DFT results

- Pd2Ni3 (space group C2/m): DFT (PBEsol) lattice constant a 8.614 Å, lattice constant b 2.625 Å, lattice constant c 6.340 Å, density 10.60 g/cm³, mean distance to the nearest neighbour 2.507 Å, β of the conventional cell 121.8 °
- PdNiSi2(0 1 0) (space group No. 26), 5.9 Å film: DFT (PBE) mean distance to the nearest neighbour 2.354 Å, distance between the film's outermost nuclei 4.806 Å, shortest distance between two atoms 2.320 Å
- Hf5N5S2 (space group No. 12): DFT (PBE) density of states within about 0.4 eV of the Fermi level 0.099 states/eV per atom
- FeB-type zirconium monogermanide(1 0 0), 3.5 Å film: DFT-LDA density of states within about 0.2 eV of the Fermi level 0.824 states/eV per atom
- TiMnZnPb(1 1 0) (space group No. 25), 9.4 Å film: DFT (PBE) (remark: doubtful: it includes the strain energy of another functional's geometry) surface energy 0.5 J/m²
- α-germanium monosulfide: GW (G₀W₀@PBE) calculated band gap 1.4 eV; vs experiment: band gap 1.65 eV (orthorhombic, direct)
- Sc5MnAl2C2 (space group No. 139): MACE-MPA-0 (machine-learned potential) shear modulus (Hill average) 74.47 GPa, Young's modulus (Hill average) 177.2 GPa, highest zone-centre vibration of the computed cell 503.2 cm⁻¹, Poisson's ratio (Hill average) 0.189, longitudinal speed of sound in a polycrystal 7.462 km/s, transverse speed of sound in a polycrystal 4.619 km/s
- Ge3Si3N8 (space group Cc), neutral Si-on-Ge antisite (site 1 of 3), 28-atom cell, from the pure elements: WC (remark: doubtful: it includes the strain energy of another functional's geometry) formation energy -2.4 eV
- Sn2BiNbO6 (space group R3), sheet, 2 layers: r²SCAN+rVV10 (remark: doubtful) ionization energy 5.3 eV
- IrSbS(1 0 0) (space group No. 31), 7.7 Å film: DFT (PBE) (remark: doubtful: so small a gap may close between the k-points) calculated band gap 0.0 eV
- ordered In0.625Ga0.375Se0.625S0.375 (space group No. 1), neutral selenium-on-indium antisite defect (site 5 of 5), 32-atom cell, from the pure elements: PET-OMat-S+D3(BJ) (machine-learned potential) formation energy 2.1 eV
- CrNbO4 (chromium niobate) (space group No. 119), (1 0 0) surface, 7.7 Å film: r2SCAN meta-GGA largest spin moment on one atom 2.716 μB
- Mg3H2Cl4(1 0 0) (space group No. 139), 14.6 Å film: PET-OMat-S (machine-learned potential) surface energy 0.1 J/m²
- Ge2As2Te5 (space group P-3m1), neutral Te-on-As antisite, 36-atom cell, from the pure elements: rev-vdW-DF2 formation energy 0.6 eV
- CaZn5O6 (space group No. 156), neutral missing zinc atom (site 4 of 5), 36-atom cell, from the pure elements: MACE-MPA-0+D3(BJ) (machine-learned potential) formation energy 4.5 eV
- HfO2 (space group Pbca), (001) surface, 10.2 Å film: DFT-LDA (remark: doubtful: it includes the strain energy of another functional's geometry) surface energy 1.9 J/m²